DFT results

formula; space group; case; method; remark; result
reaction XeF2(g) → XeF(g) + F(g); -; -; B2GP-PLYP-D3(BJ)//ωB97X-D3(BJ); not checked against measurements; bond dissociation energy at 0 K 2.34 eV
elementary step NH3(ads) + Cl(ads) → NH2(ads) + HCl(ads) on θ-CuAl2(001) with Al termination; -; -; harmonic transition-state theory on optB88-vdW//rev-vdW-DF2; "the same calculation in rev-vdW-DF2 missed its lab check on barriers; a lower minimum lies just before the saddle"; "log10 of the site-normalized forward rate constant in s⁻¹ at unit coverages, 200 °C -3.7; log10 of the site-normalized forward rate constant in s⁻¹ at unit coverages, 300 °C -0.9; log10 of the site-normalized forward rate constant in s⁻¹ at unit coverages, 400 °C 1.1"
one oxygen atom introduced into the amorphous TiN structure; -; average over structural realizations; r2SCAN; "not checked against measurements; a most stable site has a host atom moved to another place, and a lower one may have been missed; a learned potential made the glass"; zero-point correction to the solution energy at the most stable site (from triplet O2 gas) 0.03 eV
amorphous TiO2 surface with an OH density of 4.1 nm⁻²; -; "MoCl5 adsorbed on a full inhibitor layer of ethanol (bound by EtOH + OH* → C2H5O* + H2O; 4.1 per nm²), less one molecule per cell,, 10 Pa gas pressure, 1.46 nm² cell"; transition-state theory on r2SCAN+rVV10; "not checked against measurements; one patch of a glass that a learned potential made; with estimated vibrations"; log10 of the equilibrium fractional coverage by the intact molecule at 400 °C, ignoring reactions -3.7
cubic C; Fd-3m, No. 227; substitutional O dopant, net charge +1, 1 unpaired e⁻, 1E20 defects/cc, free-carrier scattering omitted; HSE06 (partly with r2SCAN force constants) + T-matrix and Boltzmann transport; "the same calculation in r2SCAN missed its lab check on dopants that give free carriers; leaves out scattering by the defect's spin or reorientation; from a small supercell, whose images affect the defect strongly"; "lattice thermal conductivity at 300 K with a boundary scattering length of 20 nm 65.8 W/mK; lattice thermal conductivity at 300 K with a boundary scattering length of 100 nm 187 W/mK; lattice thermal conductivity at 300 K with a boundary scattering length of 1000 nm 443 W/mK"
Nb; Im-3m; interstitial P; r2SCAN + defect scattering theory; -; specific residual resistivity (dilute limit) 8.76 μΩ cm per at.%
amorphous SiO2 surface with an OH density of 4.1 nm⁻²; -; "reaction O-H* + Si2Cl6 → O-Si(SiCl3)Cl2* + HCl at a full inhibitor layer of (dimethylamino)trimethylsilane (bound by SiMe3(NMe2) + H* → SiC3H9* + C2H7N; 2.8 per nm²), 10 Pa gas pressure, 1.45 nm² cell"; transition-state theory on rev-vdW-DF2//r2SCAN+rVV10; "not checked against measurements; one patch of a glass that a learned potential made; the slab has a lower form; with estimated vibrations"; "common logarithm of the net per-site reaction rate in s⁻¹ at 250 °C, competition from other reactions ignored -22.7; common logarithm of the net per-site reaction rate in s⁻¹ at 400 °C, competition from other reactions ignored -18.0; common logarithm of the net per-site reaction rate in s⁻¹ at 550 °C, competition from other reactions ignored -15.0"
amorphous In-Ga-Zn oxide (In:Ga:Zn = 1:4:1); -; "O atom (neighbours Ga at 1.91 Å (which has 4 O), Zn at 1.99 Å (5 O), Ga at 2.02 Å (5 O), Zn at 2.14 Å (4 O); 2.33 Å from the defect) at an O vacancy holding two H (charge +1; as two H on metals; the missing O was bonded to 3 Ga and 1 Zn; nearest metals Ga at 1.8 Å, Ga at 2.0 Å, Ga at 2.4 Å, Zn at 2.5 Å and Ga at 3.5 Å)"; LAK on r2SCAN geometries; "a learned potential made the glass; the structure isn't a minimum in HSE06; this form is never the stable one in HSE06"; "integrated s spin density within the atom's PAW sphere 0.006 electrons; atomic p spin population (PAW sphere) 0.107 electrons"
amorphous HfO2 surface with an OH density of 6.7 nm⁻²; -; "reaction O-H* + HfCp(NMe2)3 → O-Hf(C5H5)(NMe2)2* + HNMe2 (HfCp(NMe2)3 = (cyclopentadienyl)tris(dimethylamido)hafnium) at a full inhibitor layer of 2,2,6,6-tetramethyl-3,5-heptanedione (enol) (bound by Hthd + OH* → C11H19O2* + H2O; 1.7 per nm²), less one molecule per cell,, supercell area of 1.19 nm²"; rev-vdW-DF2//r2SCAN+rVV10; "not checked against measurements; one patch of a glass that a learned potential made"; "saddle-point energy relative to the isolated reactants -0.55 eV; surface reaction barrier starting from the adsorbed state 0.36 eV; transition-state energy difference between the inhibited and uninhibited surfaces (inhibited − uninhibited, each at its best site) 0.85 eV; ΔEr for forming the adsorbed products from the non-interacting reactants -1.30 eV; overall reaction energy, separated reactants to separated products -1.16 eV"
amorphous In-Ga-Zn oxide (In:Ga:Zn = 1:1:4); -; "O atom (bonded to 1 Ga and 3 Zn; 2.95 Å from the defect) at an O vacancy (charge 0; the missing O was bonded to 1 In and 3 Zn; nearest metals Zn at 1.5 Å, Zn at 1.7 Å, In at 1.9 Å, Zn at 2.5 Å and Zn at 3.6 Å)"; HSE06 on r2SCAN geometries; "such values missed their lab check; a learned potential made the glass"; oxygen-17 quadrupolar coupling C_Q -3.11 MHz
N dopant at the O site of amorphous Ga-Zn-O with cation ratio Ga:Zn = 1:2; -; O site with original O–Zn bond lengths of 1.95, 1.97, 2.00 and 2.02 Å, EF at the CBM, referenced to ½N2 and ½O2; r2SCAN; "a learned potential made the glass; not checked against measurements, and a related check on crystals missed; a single hole may be bound too weakly; one site in one model"; energy of formation for charge state 0 4.27 eV
Si2N• center near the Si3N4/Si(001) interface; -; 3.3 Å into the amorphous Si3N4 from interface 1, total charge 0, reaction: N• + H2 → N-H + H; r2SCAN+rVV10 + transition-state theory with a kT/h prefactor; "one path at one site in one model; an end point may not be fully relaxed; more than one step, with one saddle converged; not checked against measurements"; "log10 of the backward rate constant in s⁻¹, including ZPE correction, at 125 °C 9.9; log10 of the backward rate constant in s⁻¹, including ZPE correction, at 400 °C 11.4"
amorphous Ta2O5 surface with an OH density of 4.7 nm⁻²; -; "bis(ethylcyclopentadienyl)ruthenium adsorbed on a full inhibitor layer of aniline (bound by aniline + OH* → C6H6N* + H2O; 3.9 per nm²), supercell area of 1.27 nm²"; HSE06-D3(BJ)//r2SCAN+rVV10; "not checked against measurements; one patch of a glass that a learned potential made; the slab has a lower form"; molecular adsorption energy (negative if bound) -0.80 eV
clean MgO(100) with adsorbed TaCl5; -; intact molecule, surface coverage 0.71 nm^-2; HSE06-D3//r2SCAN+rVV10; "not checked against measurements; a bond of the surface opens"; ΔE_ads (negative means binding) -3.33 eV
amorphous In-Ga-Zn-O (In:Ga:Zn = 1:3:6); -; "O atom (of a hydroxyl; neighbours Ga at 1.91 Å (which has 5 O), In at 2.23 Å (6 O), Zn at 2.24 Å (6 O); H at 0.994 Å; 0.99 Å from the defect) at interstitial H (charge +1; as a hydroxyl; nearest metals Ga at 2.3 Å, Zn at 2.5 Å, In at 2.6 Å, In at 2.9 Å and Ga at 2.9 Å)"; LAK on r2SCAN geometries; "such values missed their lab check; a learned potential made the glass"; "oxygen-17 quadrupolar coupling C_Q -5.67 MHz; EFG asymmetry parameter η 0.50"
bare Mo(110); -; "reaction MoOCl4 → MoOCl3* + Cl* at a full inhibitor layer of (dimethylamino)trimethylsilane (bound by SiMe3(NMe2) → SiC5H14N* + ½ H2; 2.0 per nm²), 1.54 nm² cell, gas at 10 Pa"; transition-state theory on optB88-vdW//r2SCAN+rVV10; "not checked against measurements; an upper limit; the inhibitors move aside, over an unknown barrier; with estimated vibrations"; log10 of the reaction probability per surface collision at 400 °C 0.0
AlN with 16.7% cation-site In doping in the layered-hexagonal (h-BN-type) phase, layers held planar; -; Al40In8N48 SQS supercell, one configuration, coherent with wurtzite (0001) at 0% biaxial strain; HSE06 on r2SCAN+rVV10 geometries; not checked against measurements; energy relative to the wurtzite film 503.7 meV per formula unit
β-Si3N4(0001) with 6.0 NH2 and 6.0 NH per nm²; -; "N atom (in C2H11AlHfN3; bonded to 2 H, Al and Hf) of the adsorbed product of the step Hf-N-H* + AlMe3 → Hf-N-AlMe2* + CH4 (earlier: HfCl4 binds at N-H and loses Cl as HCl, then NH3 replaces the grafted group's Cl with NH2, releasing HCl (three times)), coverage 0.67 per nm²"; PBEsol ΔSCF on r2SCAN+rVV10 geometries; "not checked against measurements; the product may have lower forms"; N 1s CLS relative to N coordinated to 3 H in an isolated NH3 molecule -3.62 eV
initially clean (10-10) surface of AlN after 2.2 N per nm² have each been replaced by 3 F; -; cell area 0.93 nm²; r2SCAN+rVV10; -; E_vac(modified) − E_vac(unmodified), each relative to the potential deep in the slab 2.41 eV
gas-phase reaction MoO2Br2 + B(OH)(OSiH3)2 → MoO2(OB(OSiH3)2)Br + HBr; -; "second reactant: a molecular model of boron's hydroxyl; surface modeled: silica"; transition-state theory with Eckart tunneling on r2SCAN-D4//ωB97X-D3(BJ); "not checked against measurements; another of the model's groups binds in the highest saddle, which may lie too low"; "log₁₀ of the rate coefficient in cm³ molecule⁻¹ s⁻¹ at 100 °C in the high-pressure limit -22.4; log₁₀ of the rate coefficient in cm³ molecule⁻¹ s⁻¹ at 200 °C in the high-pressure limit -21.1; log₁₀ of the rate coefficient in cm³ molecule⁻¹ s⁻¹ at 300 °C in the high-pressure limit -20.2; log₁₀ of the rate coefficient in cm³ molecule⁻¹ s⁻¹ at 400 °C in the high-pressure limit -19.5"
anti-NiAs-type NbN; -; -; r2SCAN + Boltzmann transport with electron-phonon scattering; this method missed its lab check on Hall coefficients for a constant mean free path; "low-field Hall coefficient R0 for H ∥ a at T = 295 K 0.923 ×10⁻¹⁰ m³/C; weak-field ordinary Hall constant at 295 K for a c-axis field (positive if hole-like) -1.31 ×10⁻¹⁰ m³/C; orientation-averaged normal Hall coefficient at 295 K (low field, negative for n-type conduction) 0.179 ×10⁻¹⁰ m³/C; Hall mobility μH limited by electron-phonon scattering (T = 295 K, from orientationally averaged quantities) 1.0 cm²/(V s)"
borophosphosilicate glass with three B and two P to 14 Si (modelled as Si28B6P4O75); -; one Cl2 molecule; r2SCAN on r2SCAN+rVV10 geometries; "not checked against measurements; the glass is a bond-switching model; in some cells a lower path may be missing"; "median permeation barrier over 5 cells (highest point on the lowest-barrier path through the glass, relative to the free gas) 1.88 eV; overall diffusion barrier along the optimal minimum-energy path (MEP) through the glass, referenced to the lowest-energy site (5-cell median) 1.77 eV"
amorphous In-Ga-Zn oxide (In:Ga:Zn = 4:2:3); -; "O atom (bonded to 2 In, 1 Ga and 1 Zn; 3.41 Å from the defect) at interstitial H (charge -1; as a hydroxyl; nearest metals Zn at 2.5 Å, In at 2.7 Å, In at 2.7 Å, In at 2.9 Å and Ga at 3.1 Å)"; r2SCAN; "not checked against measurements; a learned potential made the glass; it may ionize in a larger cell; metals trap two of the electrons, and in HSE06 such forms are almost never as stable as charge +1; without the cell's charged background, about 0.2 eV higher per unit of positive charge; with the core hole its sign may differ"; "O 1s BE shift (initial state only) vs. mean O BE of the defect-free film 0.45 eV; initial-state O 1s core-level binding energy shift relative to the same atom in the defect-free structure -0.20 eV"
CH3C(C)C(CH)CH2 adsorbed on Ru(10-15); -; -; r2SCAN+rVV10//rev-vdW-DF2; the same calculation in rev-vdW-DF2 missed its lab check; formation energy (reference species: CH4(g), H2(g)) 4.90 eV
fluorinated β-phase Ga2O3(010) with 11.6 F per square nanometre; -; reaction GaCl* + F* + HCl(g) → GaCl2* + HF(g) at a top Ga atom (originally bonded to 3 F and 2 O), cell area 1.37 nm²; ωB97M-V//r2SCAN+rVV10; "not checked against measurements; a state may be metastable; the surface is metastable, as it has a lower form"; ΔE of ligand uptake -0.02 eV
F on O's site in amorphous In-Ga oxide (In:Ga = 3:1); -; at an O site originally bonded to In at 2.14 Å, In at 2.19 Å, In at 2.28 Å; HISS; "a learned potential made the glass; not checked against measurements; one site in one model"; "energy of the oxygen vacancy filling reaction with half a molecule of F2 (defect charge 0 unfilled and +1 filled, Fermi level at the conduction band minimum, negative if favoured) -4.96 eV; energy of the oxygen vacancy filling reaction with half a molecule of F2 (defect charge +2 unfilled and +1 filled, Fermi level at the conduction band minimum, negative if favoured) -5.27 eV"
Cu(111) with a 1 ML pseudomorphic Ru cap; -; -; PBEsol; the added element's arrangement is assumed; surface d-band centre of Ru, referenced to the Fermi energy -1.57 eV
Si; -; vanadium in an interstitial position, charge 0, spin 5/2, about Td symmetry, nucleus: Si with 4 Si at 2.35 to 2.36 Å, 8.18 Å from the atom with the most spin, mean of 12 alike; HSE06; "the ground state is unsure; the isotropic part lacks core polarization"; "smallest-magnitude principal value of the ²⁹Si hyperfine tensor -1.14 MHz; ²⁹Si principal hyperfine coupling constant (intermediate in magnitude) -1.16 MHz; largest-magnitude principal component of A(²⁹Si) -1.40 MHz"
amorphous Al2O3 surface with an OH density of 7.2 nm⁻²; -; "reaction Mo(CO)6 → Mo(CO)5* + CO at a full inhibitor layer of (dimethylamino)dimethyl(octyl)silane (bound by SiMe2(nOct)(NMe2) + H* → SiC10H23* + C2H7N; 2.7 per nm²), less one molecule per cell,, supercell area of 1.11 nm²"; optB88-vdW//r2SCAN+rVV10; "not checked against measurements; an unconfirmed saddle; one patch of a glass that a learned potential made; the slab has a lower form"; "saddle-point energy relative to the isolated reactants 1.01 eV; surface reaction barrier starting from the adsorbed state 1.76 eV"
formation of SiH2F* and an adsorbed fluorine atom from SiH2F2* on silicon-terminated C49-type TiSi2(021) (Miller indices for a < c < b); -; -; RPBE//rev-vdW-DF2; the reactant is unbound in this method, so this means little; activation energy from the adsorbed reactant 0.80 eV
freestanding (100)-oriented tetragonal Hf0.5Zr0.5O2 (P42/nmc) thin film with a thickness of 8 cation layers; -; orientation given in the axes of a 3.6 × 3.6 × 5.2 Å cell, Hf planes alternating with Zr planes, 3 H2O per surface, in-plane cell area 37 Å²; one-shot HSE06 on r2SCAN+rVV10 orbitals and geometries; "not checked against measurements; it may have no barrier to the lower form; only metastable"; relative energy (references: bulk monoclinic P21/c and free H2O, 0 K) 72.8 meV per cation
elementary step SiFI2* + * → SiI2* + F* on NiSi2(111) with Si termination; -; -; harmonic transition-state theory on optB88-vdW//rev-vdW-DF2; "the same calculation in rev-vdW-DF2 missed its lab check on barriers; a reactant or product has no intact minimum"; "log10 of the rate constant of the forward reaction in s⁻¹ at 200 °C 1.9; log10 of the rate constant of the forward reaction in s⁻¹ at 300 °C 3.8; log10 of the rate constant of the forward reaction in s⁻¹ at 400 °C 5.1"